DFT results

r2SCAN predicts that O incorporated on the C sublattice next to Sc incorporated on the Si sublattice (O(C)–Sc(Si)) in 4H-carborundum (hk configuration, C(h) and Si(k) sites, total magnetic moment 1 μ_B for q = 0 and 0 μ_B for q = -1) (remark: such barriers missed their lab check, and real ones can be far lower) has an electron capture barrier E_b (classical, CCD, initial charge state q = 0) of 0.02 eV, a Marcus barrier height for electron trapping at the defect with charge 0 of 0.02 eV and a hole capture barrier from Marcus theory (initial charge state -1) of 1.39 eV.
r2SCAN gives Se incorporated on the O sublattice (Se(O)) in bixbyite diindium trioxide (space group Ia-3) (total magnetic moment 0 μB for q = +4 and 1 μB for q = +3) (remark: it has rearranged away from the named sites; one charge is never the lowest (negative U); from an extrapolated curve; such barriers missed their lab check, and real ones can be far lower) an electron capture barrier E_b (classical, CCD, initial charge state q = +4) of 0.20 eV and a Marcus barrier height for electron trapping at the defect with charge +4 of 0.16 eV.
DD-r2SCAN predicts that interstitial N (Nᵢ) in ordered Hf₀.₅Zr₀.₅O₂ (space group Pc) (spin-polarized, total moment 1 μB at charge state +4 and 0 μB at charge state +3, not the lowest-energy structure but a metastable one at charge state +3) (remark: one charge is never the lowest (negative U); an unsure charge correction; the host also self-traps holes; from an extrapolated curve; such barriers missed their lab check, and real ones can be far lower) has a classical hole trapping barrier from configuration-coordinate potential energy curves, defect charge +3 before capture of 0.10 eV and a hole capture barrier from Marcus theory (initial charge state +3) of 0.11 eV.
HISS predicts that P incorporated on the O sublattice (P(O)) in β-gallium sesquioxide (at the O site with 3 Ga neighbors (average distance 1.87 Å), spin moment 1 μB in the +2 charge state and 0 μB in the +1 charge state, with the +2 charge state in a metastable structure) (remark: one charge is never the lowest (negative U); such barriers missed their lab check, and real ones can be far lower) has an electron capture barrier E_b (classical, CCD, initial charge state q = +2) of 1.06 eV and a Marcus barrier height for electron trapping at the defect with charge +2 of 1.35 eV.
DD-r2SCAN predicts that C on Si's site next to Ge on Si's site in β-Si3N4 (space group P63/m) (net spin 0 μB at charge 0 and 1 μB at charge -1, in a metastable form at charge 0) (remark: from an extrapolated curve; such barriers missed their lab check, and real ones can be far lower) has an electron capture barrier E_b (classical, CCD, initial charge state q = 0) of 0.00 eV, a Marcus barrier height for electron trapping at the defect with charge 0 of 0.03 eV and a hole capture barrier from Marcus theory (initial charge state -1) of 0.73 eV.
r2SCAN gives Sc incorporated on the Hf sublattice next to interstitial Cu (Sc(Hf)–Cuᵢ) in monoclinic hafnium(IV) oxide (space group P2₁/c) (total magnetic moment 1 μB for q = +1 and 0 μB for q = 0) (remark: such barriers missed their lab check, and real ones can be far lower) an electron capture barrier E_b (classical, CCD, initial charge state q = +1) of 0.76 eV and a Marcus barrier height for electron trapping at the defect with charge +1 of 0.22 eV.
r2SCAN predicts that a Pt substitutional next to interstitial C (Pt(Si)–Cᵢ) in elemental silicon (Si) (spin-polarized, total moment 1 μB at charge state +1 and 0 μB at charge state 0, not the lowest-energy structure but a metastable one at charge state 0) (remark: the same atoms are lower as another defect; a lower electronic state was found; such barriers missed their lab check, and real ones can be far lower) has a classical hole trapping barrier from configuration-coordinate potential energy curves, defect charge 0 before capture of 0.07 eV and a hole capture barrier from Marcus theory (initial charge state 0) of 0.07 eV.
HISS predicts that an O-site vacancy (V(O)) in rutile titanium(IV) oxide (total magnetic moment 1 μB for q = +1 and 2 μB for q = 0) (remark: depends on the cell's size; from an extrapolated curve; such barriers missed their lab check, and real ones can be far lower) has an electron capture barrier E_b (classical, CCD, initial charge state q = +1) of 0.03 eV and a Marcus barrier height for electron trapping at the defect with charge +1 of 0.03 eV.